Ru(EtCp)(dmpd) adsorbed on Ru(0001) precovered with 0.6 (EtCp) per nm², 1.59 nm² cell, dmpd: 2,4-dimethylpentadienyl
functional: optB88-vdW//rev-vdW-DF2
remark: the same calculation in rev-vdW-DF2 missed its lab check on clean surfaces
energy of adsorption (negative = exothermic): -1.34 eV
shift in adsorption energy vs. the clean surface (positive if weaker): 0.15 eV

a-InGaZnO (In:Ga:Zn = 5:1:3), O atom (bonded to 1 Ga and 2 Zn; 3.23 Å from the defect) at an O vacancy (charge +2; the missing O was bonded to 2 In and 2 Zn; nearest metals Zn at 2.3 Å, In at 2.6 Å, Zn at 2.8 Å, In at 2.8 Å and Ga at 3.1 Å)
functional: HSE06 on r²SCAN geometries
remark: such values missed their lab check; a learned potential made the glass; includes a lasting rearrangement of the glass
¹⁷O quadrupolar coupling constant C_Q: 4.80 MHz

individual Co adatom on a one-atom-thick Cu overlayer lattice-matched to its Co(0001) substrate
functional: r²SCAN+rVV10
remark: not checked against measurements; the added element's arrangement is assumed
E_d (hopping, easiest direction): 0.017 eV

amorphous SiO2 with 4.1 OH per nm², tricarbonyl(2,3-dimethylbutadiene)ruthenium adsorbed on a full inhibitor layer of butylphosphonic acid (bound by BuPO3H2 + OH* → PC4H10O3* + H2O; 3.4 per nm²), less one molecule per cell,, 1.45 nm² cell
functional: optB88-vdW//r²SCAN+rVV10
remark: not checked against measurements; one patch of a glass that a learned potential made; the slab has a lower form
molecular E_ads, negative for exothermic adsorption: -1.16 eV

Ta((CH3)3CN)(N(CH3)2)3(NH3) adsorbed on N-terminated ε-TaN(10-11)
functional: r²SCAN+rVV10//rev-vdW-DF2
remark: the same calculation in rev-vdW-DF2 missed its lab check
formation energy relative to Ta(s), CH4(g), NH3(g) and H2(g): 4.14 eV

β-Si3N4(0001) with 6.0 NH2/nm² and 6.0 NH/nm², band of the antisymmetric N-H stretch of weakly hydrogen-bonded NH2 bonded to Hf and Si (one mode per cell) at the reacting site after the step N-H* + Hf(OMe)4 → N-Hf(OMe)3* + MeOH, 1.5 nm² surface cell
functional: rev-vdW-DF2
remark: such values missed their lab check in r2SCAN+rVV10; the product may have lower forms
harmonic vibrational frequency: 3482 1/cm

Sc-doped wurtzite AlN with Sc on 33.3% of cation sites, (0001) film, ε_xx = ε_yy = +3%, single SQS cell (Al32Sc16N48), lowest unconstrained switching pathway found, 48 f.u. switched
functional: HSE06 on r²SCAN+rVV10 geometries
remark: not checked against measurements
ferroelectric switching energy barrier: 38.5 meV per formula unit

clean (110) surface of molybdenum, reaction PhCOOH → C7H5O2* + H* (by O-H scission; PhCOOH = benzoic acid), 1.12 nm² surface unit cell, gas-phase pressure of 10 Pa
functional: transition-state theory on rev-vdW-DF2//r²SCAN+rVV10
remark: this method missed its lab check on sticking probabilities
log10(net TOF / s⁻¹) at 150 °C, without competing reactions: 4.4
log10(net TOF / s⁻¹) at 250 °C, without competing reactions: 4.3
log10(net TOF / s⁻¹) at 350 °C, without competing reactions: 4.3
log10(net TOF / s⁻¹) at 450 °C, without competing reactions: 4.2